Q: What does PBEsol give for B2 TiZn in Pm-3m?
A: The volume per atom is 14.9 Å³/atom.

Q: What does PBE give for BAl3N2P2 in Pm (remark: doubtful)?
A: The static dielectric constant is 14.3.

Task: estimate the PET-MAD-S 1.6 (machine-learned potential) result for AlGaNAs in Pc.
Answer: VRH shear modulus G 43.97 GPa, E_VRH 112.9 GPa, VRH Poisson's ratio 0.284, polycrystalline longitudinal sound velocity 5.740 km/s, transverse sound velocity v_t of the polycrystalline aggregate 3.151 km/s and Debye temperature from elastic constants 403.6 K

Q: What does PW91 give for NaGdGa6 in P4/mmm (-3% biaxial strain in the (110) plane)?
A: The density of states N(E) averaged over approximately E_F ± 0.2 eV is 0.481 states/eV per atom, the spin polarization around the Fermi energy is -7.73 % and the largest single-site spin moment (m_max) is 6.973 μ_B.

Q: What does MACE-MPA-0 (machine-learned potential) give for ordered AlP0.75As0.25 in R3m?
A: The lowest ω_opt(Γ) (< 0 if imaginary) is 73.46 cm⁻¹.

Task: estimate the PBEsol result for CoAu2Cu in C2/m.
Answer: volume per atom 14.5 Å³/atom

Task: estimate the optB88-vdW result for fcc lithium.
Answer: theoretical E_g 0.00 eV
In the lab, Li (phase not stated) shows a band gap of 0 eV (a metal, no gap).

Q: What does PBEsol give for Co3Pd2Ge2Si3 in Cmmm (fixed Ru3Pd2Ge2Si3 cell)?
A: The spin polarization around the Fermi energy is -34.63 % and the largest single-site spin moment (m_max) is 0.652 μ_B.